Computed values

According to r²SCAN+D3(BJ), rhombohedral CaC6 has a volume of 10.2 Å³/atom. According to PET-OMat-S (machine-learned potential), orthorhombic BaSrCo3O5 [Imm2, #44] has a volume of 13.9 Å³/atom. According to MACE-MPA-0 (machine-learned potential), double perovskite MgLa2PtO6 has a volume of 12.9 Å³/atom. According to DFT-PBEsol, Ga3Al2P3Sb2 [Imm2] has a volume of 23.4 Å³/atom. According to DFT-PBEsol, orthorhombic CuCoSnSe4 [Imma, #74] has a volume of 20.3 Å³/atom. At the DFT-r2SCAN level, tetragonal Mn2IrPtSn2 [P-4m2, #115] shows a volume of 19.7 Å³/atom. At the DFT-PBEsol level, hexagonal Ba5Cd6 [P-6m2, #187] shows a volume of 34.2 Å³/atom. At the HSE06+D3 level, trigonal AlGa3S4F4 [P3m1, #156] shows a volume of 19.4 Å³/atom. At the DFT-HSE06 level, orthorhombic Rb2Hg4ScAlTe8 [P222, #16] shows a volume of 39.9 Å³/atom. At the SevenNet-0 (machine-learned potential) level, triclinic Ge3Se2O4 [P1, #1] shows a volume of 19.4 Å³/atom. According to DFT-PBEsol, monoclinic ZnCd2In3P3Se3 [Cm, #8] has a volume of 25.8 Å³/atom. At the SevenNet-l3i5 (machine-learned potential) level, tetragonal TaIr8 [I4/mmm, #139] shows a volume of 14.8 Å³/atom.